- non-crystalline Ga-Zn oxide of metal composition Ga:Zn = 1:1, O atom (bonded to 1 Ga and 3 Zn; 2.85 Å from the defect) at an O vacancy with one H 3.9 Å away (charge -1; as H on metal; the missing O was bonded to 3 Ga; the metals nearest to the vacant site are Ga at 1.3 Å, Ga at 1.5 Å, Zn at 1.8 Å, Zn at 3.2 Å and Zn at 3.3 Å): LAK on r2SCAN geometries (remark: such values missed their lab check; a learned potential made the glass; metals trap two of the electrons) ¹⁷O QCC (C_Q) 2.69 MHz
- H at an interstitial site in amorphous Sn-Zn oxide (Sn:Zn = 1:2 at. ratio), Δμ = 0 relative to ½H2, EF = CBM, sample 3 with 154 atoms: HSE06 (relaxed in HSE06) (remark: a learned potential made the glass; not checked against measurements; includes a lasting rearrangement of the glass) formation energy E_f at the most favorable site for OH with two neighboring trapped electrons at charge -1 -0.49 eV